compound & space group & system & theory & result \\
\hline
Sc5Si2Te2 & - & film with its surfaces parallel to the (001) planes, about 11 Å thick (on the ordered crystal's own axes), with Ga for the outermost Sc & DFT-PBEsol & mean NN distance 2.688 Å; distance between the outermost atomic planes 9.543 Å; separation between a replacement atom and the closest atom in the rest of the thin film 2.556 Å \\
NbRuGe & P-6m2 & (11-20) surface, 8.5 Å film & DFT (r2SCAN) & mean NN distance 2.552 Å; separation of the film's two opposite outermost atomic planes 6.787 Å; shortest interatomic distance 2.402 Å \\
Hf3P (010) surface & Cmcm & 10.2 Å film & DFT (r2SCAN) & mean NN distance 2.678 Å; separation of the film's two opposite outermost atomic planes 8.801 Å; shortest interatomic distance 2.645 Å \\
NbIr4Al5 (101) surface & P4/mmm & 8.7 Å film & DFT (r2SCAN) & mean NN distance 2.513 Å; separation of the film's two opposite outermost atomic planes 7.926 Å; shortest interatomic distance 2.444 Å \\